Simulation summary

half-Heusler MgPtSn; r2SCAN meta-GGA; lowest ω_opt(Γ) (< 0 if imaginary): 144.0 cm^-1
rhombohedral MgCd3Zn3S7 in R3m; PET-OMat-S (machine-learned potential); lowest ω_opt(Γ) (< 0 if imaginary): 27.47 cm^-1; lattice thermal conductivity at 300 K, averaged over x, y and z: 7.404 W m⁻¹ K⁻¹; κL (⊥ c, 300 K): 7.767 W m⁻¹ K⁻¹; κL along the c axis at 300 K: 6.676 W m⁻¹ K⁻¹; average lattice thermal conductivity of the isotopically pure crystal at 300 K: 7.656 W m⁻¹ K⁻¹
HfSn3S7Se in R3m; GGA-PBEsol; VRH shear modulus G: 24.62 GPa; Hill-averaged Young's modulus: 61.10 GPa; elastic stiffness coefficient c11: 74.51 GPa; elastic stiffness coefficient c12: 21.79 GPa; elastic stiffness coefficient c13: 19.73 GPa
trigonal Ta6CN2 in P312; HSE06 hybrid DFT; lowest ω_opt(Γ) (< 0 if imaginary): 127.6 cm^-1
orthorhombic ZrPdGeSi in Pmn21; HSE12; theoretical bandgap: 0.00 eV
cubic Sc3SiC in Pm-3m; WC; density of electronic states g(E) within roughly 0.2 eV on either side of the Fermi level: 0.453 states/eV per atom
trigonal Cs2La2SSe3 in P3m1; BLYP; theoretical Eg^dir: 2.594 eV
tetragonal AcZn2VN4 in I-42m, +1% [001] uniaxial strain; r2SCAN meta-GGA; avg. transverse strain εT: -0.294 %
orthorhombic BaCa3BiTe2Br in Immm; GGA-PBEsol (remark: doubtful); electron band mass: 0.35 m₀
monoclinic Pt3TeS2Se3 in Cm, -2% [010] uniaxial strain; rVV10 (remark: without LO-TO splitting); highest optical phonon frequency at Γ: 293 cm^-1
triclinic Li4Te3S in P1; r²SCAN+D3(BJ)-ATM; electron band mass: 0.20 m₀
hexagonal Ti2PtPdGa2 in P-6m2; TM; density of electronic states g(E) within roughly 0.2 eV on either side of the Fermi level: 0.623 states/eV per atom
trigonal MoVN in P3m1; r2SCAN meta-GGA; 300 K lattice-scattering resistivity in the basal plane: 28.42 μΩ-cm; phonon contribution to the c-axis resistivity at 300 K: 20.21 μΩ-cm; electron-phonon interaction constant lambda: 0.906; electron mean free path at 300 K: 2.685 nm
BeZn3Te4 in R3m; GGA-PBEsol (remark: without LO-TO splitting); highest optical phonon frequency at Γ: 467 cm^-1
Pb3GeO8 in R-3; PET-OMat-S (machine-learned potential); lowest ω_opt(Γ) (< 0 if imaginary): 33.28 cm^-1
ZrZn in P4/mmm; r²SCAN+D3(BJ) (remark: doubtful); average vF: 3.130 10⁵ m/s
tetragonal NbIrAl2 in P4/mmm; HSE06 hybrid DFT; theoretical bandgap: 0.00 eV
Sn2Ge3Si3 in R3m; DFT-LDA; density of electronic states g(E) within roughly 0.2 eV on either side of the Fermi level: 0.050 states/eV per atom
cubic BaSrY4O8 in F-43m; SevenNet-l3i5 (machine-learned potential); polycrystalline transverse sound velocity: 2.720 km s⁻¹; elastic-constant Debye temperature TD: 349.5 K
LaIrGeN in P4/nmm; PET-OMat-S (machine-learned potential); bulk modulus: 140 GPa
tetragonal LaRh2Zn2B in P4/mmm; LAK; density of electronic states g(E) within roughly 0.2 eV on either side of the Fermi level: 0.304 states/eV per atom
rhombohedral MgZn4S3Se2 in R3m, +1.2% [1-100] uniaxial strain; GGA-PBEsol; static dielectric constant: 9.1
monoclinic Al4AsSbBi2 in P2/m, at a pressure of 2 GPa; DFT-LDA; volume per atom: 21.9 Å^3/atom
cubic Sr6ZrO8 in Fm-3m, at a pressure of 4 GPa; r2SCAN meta-GGA; lowest ω_opt(Γ) (< 0 if imaginary): 73.95 cm^-1; lattice thermal conductivity at 300 K, averaged over x, y and z: 7.072 W m⁻¹ K⁻¹; average lattice thermal conductivity of the isotopically pure crystal at 300 K: 7.098 W m⁻¹ K⁻¹
rhombohedral HgZn3S4 in R3m; r²SCAN+rVV10; volume per atom: 20.8 Å^3/atom
trigonal Li3LaP2 in P-3m1; DFT-LDA; volume per atom: 16.9 Å^3/atom
chalcopyrite MgSiAs2 in I-42d; GGA-PBEsol; lowest ω_opt(Γ) (< 0 if imaginary): 71.12 cm^-1; lattice thermal conductivity at 300 K, averaged over x, y and z: 11.62 W m⁻¹ K⁻¹; κL (⊥ c, 300 K): 11.95 W m⁻¹ K⁻¹; κL along the c axis at 300 K: 10.94 W m⁻¹ K⁻¹; average lattice thermal conductivity of the isotopically pure crystal at 300 K: 11.73 W m⁻¹ K⁻¹
CuSiAsS in R3m; SevenNet-0 (machine-learned potential); lowest ω_opt(Γ) (< 0 if imaginary): 74.14 cm^-1
wurtzite CdTe in P63mc, -0.5% uniaxial strain along [0001]; SCAN; energy difference ΔE with respect to the unstrained lattice: -0.114 meV/atom; σ (uniaxial, tension positive): -0.318 GPa
trigonal WRhAl in P3112; GGA-PBEsol; formation energy per atom: -0.25 eV/atom
orthorhombic Ti6W3NiPd2 in Immm; SevenNet-l3i5 (machine-learned potential); volume per atom: 15.4 Å^3/atom
hexagonal LiSrP in P-6m2, (11-20)-plane biaxial strain: +2.4%; DFT-LDA; energy difference ΔE with respect to the unstrained lattice: 7.960 meV/atom; average in-plane stress (tensile positive): 2.491 GPa